Simulation summary

Compound, Case, Functional, Remark, Core-level Ni 2p3/2 binding-energy shift (relative to the substrate's own line) [eV]
"bare, unpassivated NiSi(010) (space group No. 62, Pnma setting, b shortest)", "surface Ni atom (bonded to H and 4 Si, and to Ge of the adsorbate; 0.1 Å above the adsorbate-free surface's top heavy atom) beside reacted GeH4 (split into GeH3 (on Ni and Si) and H (on Si)), coverage 0.89 per nm²", PBEsol ΔSCF on r2SCAN+rVV10 geometries, "its lab check passed, but had no case like this; the thin slab distorts; the surface is metastable, as it has a lower form; other products may be lower", -0.50